{"compound": "TiO2(B)", "space_group": "C2/m", "method": "r2SCAN", "computed band gap [eV]": 3.19, "experimental value": "band gap 3.0 eV (TiO2 (B), n-type)"}
{"compound": "NiTe", "space_group": "P63/mmc", "system": "on the lattice of PdTe", "method": "r2SCAN", "computed band gap [eV]": 0.00}